{"compound": "MgNi₆In₆", "space_group": "Immm", "method": "r²SCAN", "ρλ product along the least favorable axis [×10⁻¹⁶ Ω m²]": 26.5, "current spin polarization [%]": 9}
{"compound": "SrAu₃", "space_group": "Pmmm", "method": "r²SCAN", "ρλ product along the least favorable axis [×10⁻¹⁶ Ω m²]": 38.5}
{"compound": "ZrCo₃B₂", "space_group": "P6/mmm", "method": "r²SCAN", "ρλ product along the least favorable axis [×10⁻¹⁶ Ω m²]": 23.0}
{"compound": "Ti₃O", "space_group": "P3̄1c", "method": "r²SCAN", "ρλ product along the least favorable axis [×10⁻¹⁶ Ω m²]": 50.8}
{"compound": "NbRu6Ga5", "space_group": "Cmmm", "method": "r²SCAN", "ρλ product along the least favorable axis [×10⁻¹⁶ Ω m²]": 14.7}
{"compound": "Pd₃Sb₂Se₂", "space_group": "C2/m", "method": "r²SCAN", "ρλ product along the least favorable axis [×10⁻¹⁶ Ω m²]": 32.6}
{"compound": "LaAu₃Ge₂", "space_group": "C2/m", "method": "r²SCAN", "ρλ product along the least favorable axis [×10⁻¹⁶ Ω m²]": 50.8}
{"compound": "Zr₂CoNi", "space_group": "P2₁/m", "method": "r²SCAN", "ρλ product along the least favorable axis [×10⁻¹⁶ Ω m²]": 17.6}